Crystal & Space group & Functional & E$_f$ [eV atom⁻¹] \\
\hline
Si$_4$Ti$_5$Zr$_3$ & Pm & r²SCAN & -0.72 \\